First-principles data

With LAK on r2SCAN geometries, we obtain for an In atom (bonded to 6 O; 3.72 Å from the defect) at interstitial H (charge -1; as a hydroxyl; nearest metals Zn at 2.4 Å, Zn at 2.4 Å, Zn at 2.5 Å, Zn at 2.5 Å and Ga at 2.6 Å) in low-density amorphous InGaZnO$_4$ (4.75 g/cm³) (remark: such values missed their lab check, which had only other elements; a learned potential made the glass; it may ionize in a larger cell; metals trap two of the electrons, and in HSE06 such forms are almost never as stable as charge +1) a quadrupole coupling C_Q of ¹¹⁵In of 231 MHz.